First-principles data

LaKF4 [P4/mmm], on the lattice of LaAgF4 by PBEsol+U+D3(BJ) => elastic constant C33 102.2 GPa, elastic constant C44 25.15 GPa, VRH Poisson's ratio 0.327, aggregate compressional wave velocity V_P 5.264 km s⁻¹, S-wave velocity of the polycrystalline material 2.667 km s⁻¹, elastic Debye temperature θ_D 358.2 K
rhombohedral ZnNi2AgSc4 [R-3m, no. 166] by r2SCAN meta-GGA => elastic constant C33 148.4 GPa, elastic constant C44 35.53 GPa, VRH Poisson's ratio 0.334, aggregate compressional wave velocity V_P 5.150 km s⁻¹, S-wave velocity of the polycrystalline material 2.571 km s⁻¹, elastic Debye temperature θ_D 331.5 K